DFT results

According to DFT-r2SCAN, SrCa<sub>2</sub>Ti<sub>2</sub>O<sub>7</sub> (Cmc2<sub>1</sub>) has a density of 4.25 g/cm³, an energy above competing phases of 12 meV/atom and a cohesive energy of 6.34 eV/atom.

According to r2SCAN+rVV10, VO(PO<sub>4</sub>) (vanadyl phosphate) (C2/m) has a density of 3.35 g/cm³, an energy above competing phases of 23 meV/atom and a cohesive energy of 5.70 eV/atom.

At the DFT-PBE level, Ti<sub>4</sub>Fe<sub>3</sub> (P6/mmm) shows a net moment of 0.0 μB per atom.

At the DFT-r2SCAN level, LiCoN (Pnma) shows a largest atomic moment of 1.39 μB, a magnetisation of 0.00 T and a lead of parallel spins over the best other order of -55 meV per magnetic atom.

At the DFT-PBE level, Hg<sub>3</sub>AsS<sub>4</sub>Cl (P6<sub>3</sub>mc) shows a volume of 27 Å³ per atom.

At the DFT-PBEsol level, Sr<sub>3</sub>MoO<sub>6</sub> (P2<sub>1</sub>/c) shows a volume of 14 Å³ per atom.

According to r2SCANh, Lu2Hf6O15 (P1) has a theoretical least direct gap of 5.98 eV, a theoretical band gap with spin-orbit coupling of 5.91 eV, a density of 10.33 g/cm³ and an energy above competing phases of 16 meV/atom.

According to DFT-r2SCAN, NaAuO<sub>2</sub> (sodium aurate) (C2/c) has a theoretical band gap of 1.9 eV.